tetragonal titanium molybdenum tungsten oxide TiMoWO9 (#99) by SevenNet-l3i5 (machine-learned potential) (remark: without LO-TO splitting) => maximum zone-center phonon frequency (no LO-TO splitting) 888 cm-1
tetragonal Br4Rb2S (#139), +3% [100]/[001] shear strain by DFT-HSE06 => computed lowest direct band-gap energy E_dir 3.180 eV, elastic strain energy 0.559 meV per atom, τ_shear 0.150 GPa